{"formula": "reaction RhO(Cp)* → RhO* + (Cp)* on Rh(100)", "xc": "r²SCAN+rVV10//rev-vdW-DF2", "remark": "this method puts whole depositions too far uphill; a bond is so stretched that an adsorbate may be little more than its pieces", "reaction energy (each species adsorbed separately) [eV]": -0.33}
{"formula": "SiO2(101) surface (α-cristobalite) bearing 4.9 OH/nm² as single silanols", "case": "reaction O-Sc(C5H5)2* + O3 → O-Sc(C5H5)(C5H5O3)* (oxidant's insertion; following O-H* + ScCp3 → O-Sc(C5H5)2* + CpH; the grafted Sc is bonded to one O and one OH of the surface), slab model with a 1.63 nm² lateral cell", "xc": "HSE06-D3(BJ)//r²SCAN+rVV10", "remark": "not checked against measurements", "reaction energy (from the separated reactants to the product) [eV]": -1.41, "reaction energy (from the separated reactants to the product, at the best site found) [eV]": -1.49}